LAK on r2SCAN geometries gives a Zn atom (with a share of the trapped electrons; neighbours O at 1.97, 1.98 and 2.02 Å; nearest metal Zn at 2.34 Å; 3.72 Å from the defect) at interstitial H (charge -1; as a hydroxyl; nearest metals Zn at 2.4 Å, Zn at 2.5 Å, Ga at 2.8 Å, Ga at 2.9 Å and Zn at 2.9 Å) in amorphous InGaZnO_x (In/Ga/Zn molar ratio 1/3/6) (remark: such values missed their lab check; a learned potential made the glass; it may ionize in a larger cell; metals trap two of the electrons, and in HSE06 such forms are almost never as stable as charge +1) a zinc-67 quadrupolar coupling C_Q of 11.4 MHz and a η_Q of 0.81.

r2SCAN gives a Zn atom (with a share of the trapped electrons; neighbours O at 1.98, 2.05 and 2.07 Å; nearest metal In at 2.57 Å; 2.03 Å from the defect) at an O vacancy (charge 0; the missing O was bonded to 3 In and 1 Zn; nearest metals In at 1.7 Å, Zn at 2.0 Å, In at 2.5 Å, In at 2.9 Å and In at 2.9 Å) in InGaZnO₄ in a low-density amorphous state at 5.53 g/cm³ (remark: such values missed their lab check; a learned potential made the glass) a zinc-67 quadrupolar coupling C_Q of 16.3 MHz and a η_Q of 0.39.

LAK on r2SCAN geometries gives a Zn atom (bonded to 4 O at 1.89 to 2.13 Å) in amorphous InGaZnO_x (In/Ga/Zn molar ratio 1/1/4) (defect-free quenched configuration #1) (remark: such values missed their lab check; a learned potential made the glass; the sign means little, as η is near 1) a zinc-67 quadrupolar coupling C_Q of -24.1 MHz.

LAK on r2SCAN geometries gives a Zn atom (bonded to 4 O at 1.92 to 2.03 Å) in amorphous InGaZnO_x (In/Ga/Zn molar ratio 2/1/3) (defect-free quenched configuration #2) (remark: such values missed their lab check; a learned potential made the glass) a zinc-67 quadrupolar coupling C_Q of 14.4 MHz.

r2SCAN predicts that a Zn atom (bonded to 4 O; 2.54 Å from the defect) at an O vacancy (charge +2; the missing O was bonded to 1 In and 3 Zn; nearest metals In at 2.3 Å, Zn at 2.4 Å, Zn at 2.5 Å, Zn at 2.7 Å and Zn at 3.3 Å) in amorphous oxide of In and Zn in the atomic ratio 1:2 (remark: such values missed their lab check; a learned potential made the glass) has a zinc-67 quadrupolar coupling C_Q of 31.8 MHz and a η_Q of 0.37.

LAK on r2SCAN geometries gives a Zn atom (bonded to 4 O; 3.41 Å from the defect) at an O vacancy holding one H (charge +1; as H on metal; the missing O was bonded to 4 Zn; nearest metals Zn at 2.0 Å, Zn at 2.1 Å, Zn at 2.2 Å, Zn at 2.6 Å and Zn at 3.6 Å) in amorphous oxide of In and Zn in the atomic ratio 1:5 (remark: such values missed their lab check; a learned potential made the glass; includes a lasting rearrangement of the glass; the sign means little, as η is near 1) a zinc-67 quadrupolar coupling C_Q of 16.3 MHz.

HSE06 on r2SCAN geometries gives a Zn atom (bonded to 3 O; 3.37 Å from the defect) at an O vacancy holding one H (charge +1; as H on metal; the missing O was bonded to 2 Ga and 1 Zn; nearest metals Ga at 1.7 Å, Ga at 1.9 Å, Zn at 2.0 Å, In at 3.2 Å and Zn at 3.4 Å) in amorphous InGaZnO_x (In/Ga/Zn molar ratio 1/1/2) (remark: such values missed their lab check; a learned potential made the glass; the sign means little, as η is near 1) a zinc-67 quadrupolar coupling C_Q of 49.3 MHz.

r2SCAN gives a Zn atom (bonded to 4 O; 3.29 Å from the defect) at an O vacancy (charge +2; the missing O was bonded to 1 In and 2 Ga; nearest metals Ga at 2.6 Å, In at 2.7 Å, Ga at 2.8 Å, Zn at 3.3 Å and Ga at 3.3 Å) in amorphous In-Ga-Zn oxide (In:Ga:Zn = 2:1:2) (remark: such values missed their lab check; a learned potential made the glass; the sign means little, as η is near 1) a zinc-67 quadrupolar coupling C_Q of -19.3 MHz and a η_Q of 0.93.

LAK on r2SCAN geometries gives a Zn atom (bonded to 4 O; 2.28 Å from the defect) at an O vacancy (charge 0; the missing O was bonded to 2 In and 2 Zn; nearest metals Zn at 1.7 Å, In at 2.0 Å, Zn at 2.3 Å, In at 2.5 Å and In at 3.2 Å) in amorphous In-Ga-Zn oxide (In:Ga:Zn = 3:1:2) (remark: such values missed their lab check; a learned potential made the glass; it may ionize in a larger cell) a zinc-67 quadrupolar coupling C_Q of 27.5 MHz.

LAK on r2SCAN geometries predicts that a Zn atom (bonded to 4 O; to 5 O without the defect; 2.43 Å from the defect) at an O vacancy holding one H (charge +1; as H on metal; the missing O was bonded to 1 In and 3 Zn; nearest metals Zn at 2.0 Å, Zn at 2.0 Å, In at 2.4 Å, Zn at 2.4 Å and Zn at 3.2 Å) in amorphous oxide of In and Zn in the atomic ratio 1:3 (remark: such values missed their lab check; a learned potential made the glass; the sign means little, as η is near 1) has a zinc-67 quadrupolar coupling C_Q of 24.9 MHz.

r2SCAN predicts that a Zn atom (bonded to 4 O and 1 H; to 4 O without the defect; 2.19 Å from the defect) at interstitial H (charge -1; as H on metal; nearest metals In at 1.8 Å, Zn at 2.2 Å, Zn at 2.9 Å, Zn at 2.9 Å and Ga at 3.1 Å) in amorphous InGaZnO_x (In/Ga/Zn molar ratio 1/3/2) (remark: such values missed their lab check; a learned potential made the glass; usually not the lowest form at this charge; includes a lasting rearrangement of the glass) has a zinc-67 quadrupolar coupling C_Q of 39.9 MHz and a η_Q of 0.59.

HSE06 on r2SCAN geometries predicts that a Zn atom (neighbours O at 1.89, 1.90, 1.95 and 1.98 Å; nearest metal Zn at 2.70 Å; 2.35 Å from the defect) at an O vacancy (charge +2; the missing O was bonded to 2 In and 1 Zn; nearest metals In at 2.2 Å, Zn at 2.4 Å, In at 2.4 Å, In at 3.1 Å and Zn at 3.2 Å) in amorphous InGaZnO_x (In/Ga/Zn molar ratio 2/1/1) (remark: such values missed their lab check; a learned potential made the glass) has a zinc-67 quadrupolar coupling C_Q of -19.3 MHz and a η_Q of 0.69.

r2SCAN gives a Zn atom (bonded to 5 O at 1.96 to 2.47 Å) in amorphous InGaZnO_x (In/Ga/Zn molar ratio 4/2/3) (defect-free quenched configuration #6) (remark: such values missed their lab check; a learned potential made the glass) a zinc-67 quadrupolar coupling C_Q of 12.6 MHz and a η_Q of 0.69.

HSE06 on r2SCAN geometries gives a Zn atom (bonded to 5 O; 3.78 Å from the defect) at an O vacancy (charge +2; the missing O was bonded to 2 In and 1 Ga; nearest metals Ga at 2.2 Å, In at 2.5 Å, In at 2.6 Å, Ga at 3.1 Å and In at 3.4 Å) in amorphous In-Ga-Zn oxide (In:Ga:Zn = 1:4:1) (remark: such values missed their lab check; a learned potential made the glass) a zinc-67 quadrupolar coupling C_Q of 14.5 MHz.

r2SCAN with semicore states predicts that a Zn atom (bonded to 4 O at 1.97 to 2.05 Å) in amorphous In-Zn oxide (In:Zn = 1:1) (defect-free, quenched sample 1) (remark: such values missed their lab check; a learned potential made the glass) has a zinc-67 quadrupolar coupling C_Q of 31.4 MHz.

r2SCAN predicts that a Zn atom (bonded to 4 O at 1.93 to 2.08 Å) in amorphous InGaZnO_x (In/Ga/Zn molar ratio 5/1/3) (defect-free quenched configuration #3) (remark: such values missed their lab check; a learned potential made the glass) has a zinc-67 quadrupolar coupling C_Q of 23.2 MHz and a η_Q of 0.76.

HSE06 on r2SCAN geometries predicts that a Zn atom (bonded to 4 O; to 5 O without the defect; 2.71 Å from the defect) at interstitial H (charge -1; as a hydroxyl; nearest metals Ga at 2.4 Å, In at 2.4 Å, Zn at 2.5 Å, Zn at 2.7 Å and In at 3.1 Å) in amorphous InGaZnO_x (In/Ga/Zn molar ratio 2/2/1) (remark: such values missed their lab check; a learned potential made the glass; metals trap two of the electrons, and in HSE06 such forms are almost never as stable as charge +1; includes a lasting rearrangement of the glass) has a zinc-67 quadrupolar coupling C_Q of 17.4 MHz.